DFT results

amorphous hydrogenated silicon carbonitride (a-SiCN:H) containing 39 at.% hydrogen (Si36N22C28H54 model), reaction Si-C + H2O → Si-OH + H-C of one molecule with one Si-C bond, single typical site: bond length 1.89 Å, Si under attack with 3 N and 1 C neighbors, departing C with 2 H and 2 Si neighbors and angles to the bond of 107°, 110° and 115°
functional: PBE0-D3(BJ) on r2SCAN+rVV10 geometries
remark: the same calculation in r2SCAN+rVV10 missed its lab check on reaction energies; the glass is a bond-switching model
E(product) − E(empty glass) − E(free molecule): 0.18 eV

zinc-blende SiGe (space group F-43m), interstitial F, an ordered alloy, charge 0, spin 1/2, about Cs symmetry, nucleus: Si with 4 Ge at 2.38 to 2.40 Å, 5.51 Å from the atom with the most spin
functional: HSE06
remark: this charge is never the stable one; the isotropic part lacks core polarization
weakest principal silicon-29 hyperfine coupling: -32.1 MHz
²⁹Si A-tensor principal component of second-largest magnitude: -32.3 MHz
largest-magnitude principal value of the ²⁹Si hyperfine tensor: -39.9 MHz

atomic H adsorbed on Ru(0001) precovered with 1.9 dmpd per nm², 1.59 nm² cell, dmpd: 2,4-dimethylpentadienyl
functional: RPBE//rev-vdW-DF2
remark: the same calculation in rev-vdW-DF2 missed its lab check on clean surfaces; the clean surface's cell may differ in width
adsorption energy relative to that on the clean surface (positive = destabilized): 0.16 eV

SiO2 on Si(110), Si atom (bonded to 1 H at 1.70 Å and 4 Si at 2.33 to 2.54 Å; bonded to the added H; 6.8 Å into the Si from the interface) at interstitial H (charge -1; 8.2 Å into the Si from the interface) in a stack
functional: HSE06
remark: one small model of the interface
IAO-derived net atomic charge q(Si) in the ground state: 0.07 e

ZnO, N in an interstitial position, charge +1, spin 1, about Cs symmetry, nucleus: O with 1 N at 1.25 Å and 2 Zn at 2.11 to 2.13 Å, 1.25 Å from the atom with the most spin
functional: HSE06
¹⁷O Fermi contact term: -27.4 MHz
¹⁷O anisotropic HFCC A_aniso (A∥ = A_iso + 2A_aniso): 27.0 MHz
CQ(¹⁷O): -6.89 MHz
quadrupolar asymmetry parameter ηQ: 0.16
spin density integrated over the atom's Voronoi cell: 0.574 electrons
Ns↑ − Ns↓ in the atom's PAW sphere: 0.009 electrons

HfF4(100) slab, reaction Hf(PEt3)* + 4 F* → Hf vacancy + HfF4(PEt3)(g) at a top Hf atom (originally bonded to 6 F), A = 1.52 nm² per surface cell
functional: HSE06-D3(BJ)//r2SCAN+rVV10
remark: not checked against measurements
E_des of the etch product: 4.21 eV

TiSi2 (space group Fddd), Fe interstitial migration, a is the shortest and c the longest lattice vector
functional: optB86b-vdW on r2SCAN geometries
remark: not checked against measurements
barrier to long-range 3D migration: 1.55 eV
transition-state solution energy of Fe, highest saddle, vs. elemental bulk Fe: 2.74 eV

O vacancy holding two H in amorphous In-Ga oxide (In:Ga = 1:5), site-averaged
functional: HSE06 + transition-state theory with r2SCAN prefactors
remark: a learned potential made the glass; not checked against measurements
decimal logarithm of the per-second rate of the lowest-barrier step from two metal-bonded H to one metal-bonded H plus a hydroxyl group at 100 °C, charge 0: -1.6
decimal logarithm of the per-second rate of the lowest-barrier step from two metal-bonded H to one metal-bonded H plus a hydroxyl group at 250 °C, charge 0: 2.5
decimal logarithm of the per-second rate of the lowest-barrier step from two metal-bonded H to one metal-bonded H plus a hydroxyl group at 400 °C, charge 0: 4.9

gas-phase dissociative electron attachment e⁻ + TiMeF → TiF⁻ + CH3
functional: PBE0-D3(BJ)//ωB97X-D3(BJ)
remark: not checked against measurements
thermodynamic energy threshold E_thr at 0 K: 1.86 eV

isolated N⁰–Pd⁰ atom pair, spin treatment: unrestricted, state: lowest found
functional: scalar-relativistic r2SCAN
⟨S²⟩(R = 1 Å): 0.75
⟨S²⟩(R = 1.1 Å): 3.75
⟨S²⟩(R = 1.2 Å): 3.76
⟨S²⟩(R = 1.3 Å): 3.76
⟨S²⟩(R = 1.4 Å): 3.76
⟨S²⟩(R = 1.5 Å): 3.76

Hf2PbC MAX phase, at the r2SCAN equilibrium geometry
functional: PBEsol
ballistic conductance per unit area across the (0001) plane: 0.269 ×10¹⁵ S/m²
ballistic conductance per unit area across the (10-10) plane: 0.655 ×10¹⁵ S/m²
ballistic conductance per unit area across the (11-20) plane: 0.657 ×10¹⁵ S/m²
ballistic conductance per unit area across the (10-11) plane: 0.649 ×10¹⁵ S/m²

adlayer of EtCp on Al/Co-terminated CoAl(110), lateral cell area: 0.91 nm²
functional: r2SCAN+rVV10//rev-vdW-DF2
remark: not checked against measurements; lies above a mixture of thinner and denser layers in rev-vdW-DF2; the slab's lower magnetic state isn't used
adlayer formation energy per adsorbate at 3.3/nm², with gaseous CH4 and H2 as reference states: 6.75 eV